Computed values

Compound	Case	Functional	Remark	Solution energy per Ga, taking up β-Ga₂O₃ and giving off monoclinic HfO₂ [eV per Ga]
free-standing (001) slab of polar orthorhombic (Pca21) Hf₀.₅Zr₀.₅O₂ with 6 cation layers	polar axis c, Hf and Zr in alternate planes, 1×2 cell, with 2 × (OH⁻ added on the positive face and H⁺ added on the negative face), doped with 2 Ga for Hf and 1 O vacancy per 53 Å² cell, dopants in the outermost cation layer at the polarization's negative face	one-shot HSE06 on r2SCAN+rVV10 orbitals and geometries	not checked against measurements; includes a lasting rearrangement of the host	-0.075